[r2SCAN+rVV10 with HSE06 band edges] film of trigonal CaMg2Bi2(0001) on hexagonal MoSe2(0001): valence band discontinuity ΔE_v (positive if higher in CaMg2Bi2) = 1.39 eV, conduction band discontinuity ΔE_c (positive if higher in CaMg2Bi2) = 0.562 eV
[r2SCAN+rVV10 with HSE06 band edges] F-43m YNiBi(110) on R-3m B6As(10-11): valence band discontinuity ΔE_v (positive if higher in YNiBi) = 2.07 eV, conduction band discontinuity ΔE_c (positive if higher in YNiBi) = -1.10 eV